First-principles data

Q: What does DFT (PBEsol) give for Mg2Zr2Ag intermetallic in I4/mmm?
A: The volume is 20.5 Å³/atom.

Q: What does r²SCAN+D4 give for Rb4AuI2Cl in P2/m?
A: The calculated band gap is 3.73 eV.

Task: estimate the PET-OMAD-S (machine-learned potential) result for LaCuAl5 intermetallic in P4/mmm.
Answer: formation energy -0.19 eV/atom

Q: What does DFT (PBEsol) give for Sc2Se2Te in Immm?
A: The transverse speed of sound in a polycrystal is 2.488 km/s and the elastic Debye temperature is 277.4 K.

Task: estimate the vdW-DF3-opt2 result for CsRbLi2Hg2Se4 in Cmm2.
Answer: electron effective mass 0.36 m_e

Task: estimate the N12-SX result for SnGe3Se4 in Pm.
Answer: calculated band gap 1.23 eV

Q: What does PET-MAD-S 1.6 (machine-learned potential) give for Fr6Te2SeS in P3?
A: The lowest optical phonon at the zone centre (negative if imaginary) is 22.70 cm⁻¹.

Q: What does HSEsol give for Fe3Ni3Ga2 intermetallic in Fmmm (remark: doubtful: it relaxed to a cell whose proportions differ from the given one's by over 8%)?
A: The volume is 11.9 Å³/atom.